DFT results

a thermal average over PBEsol's bands (fitted to HSE06's, with spin-orbit coupling) predicts that Al2TeS2 (I4_1md, No. 109) has a valence-band conductivity effective mass based on HSE06 bands of 2.824 mₑ.
a thermal average over PBEsol's bands (fitted to HSE06's, with spin-orbit coupling) predicts that PtSnS (P2_13, No. 198) has a valence-band conductivity effective mass based on HSE06 bands of 0.362 mₑ.
a thermal average over PBEsol's bands (fitted to HSE06's, with spin-orbit coupling) gives zinc-blende magnesium sulfide a valence-band conductivity effective mass based on HSE06 bands of 1.855 mₑ.
a thermal average over PBEsol's bands (fitted to HSE06's, with spin-orbit coupling) predicts that chalcopyrite-type CuPN2 has a valence-band conductivity effective mass based on HSE06 bands of 2.926 mₑ.
a thermal average over PBEsol's bands (fitted to HSE06's, with spin-orbit coupling) gives chalcopyrite magnesium silicon phosphide a valence-band conductivity effective mass based on HSE06 bands of 0.520 mₑ.
a thermal average over PBEsol's bands (fitted to HSE06's) predicts that ordered AgGa0.5Al0.5O2 (P-3m1, No. 164) has a valence-band conductivity effective mass based on HSE06 bands of 2.064 mₑ.
a thermal average over PBEsol's bands (fitted to HSE06's, with spin-orbit coupling) gives PbCl2-type barium bromide chloride (Pnma, No. 62) a valence-band conductivity effective mass based on HSE06 bands of 3.494 mₑ.
a thermal average over PBEsol's bands (fitted to HSE06's, with spin-orbit coupling) predicts that RhAsS (P2_13, No. 198) has a valence-band conductivity effective mass based on HSE06 bands of 0.404 mₑ.
a thermal average over PBEsol's bands (fitted to HSE06's) gives chalcopyrite NaPN2 a valence-band conductivity effective mass based on HSE06 bands of 1.958 mₑ.
a thermal average over PBEsol's bands (fitted to HSE06's, with spin-orbit coupling) predicts that ZnSc2S4 thiospinel has a valence-band conductivity effective mass based on HSE06 bands of 0.861 mₑ.
a thermal average over PBEsol's bands (fitted to HSE06's, with spin-orbit coupling) gives Ba3Ag2S4 (C2/m, No. 12) a valence-band conductivity effective mass based on HSE06 bands of 1.215 mₑ.
a thermal average over PBEsol's bands (fitted to HSE06's) predicts that Tl2PbZrSe4 (C2/c, No. 15) has a valence-band conductivity effective mass based on HSE06 bands of 0.306 mₑ.
a thermal average over PBEsol's bands (fitted to HSE06's, with spin-orbit coupling) predicts that ordered Sb2Te1.5Se1.5 (P2_1/m, No. 11) has a valence-band conductivity effective mass based on HSE06 bands of 0.481 mₑ.
a thermal average over PBEsol's bands (fitted to HSE06's) gives beta-gallium(II) sulfide a valence-band conductivity effective mass based on HSE06 bands of 0.559 mₑ.
a thermal average over PBEsol's bands (fitted to HSE06's) gives ottemannite tin sesquisulfide (Pnma, No. 62) a valence-band conductivity effective mass based on HSE06 bands of 0.839 mₑ.
a thermal average over PBEsol's bands (fitted to HSE06's) predicts that ilmenite-type sodium niobate has a valence-band conductivity effective mass based on HSE06 bands of 3.639 mₑ.